DFT results

crystal	space group	functional	net magnetization [μB/atom]
Y35BiMo6O72	P1	r2SCAN	0.00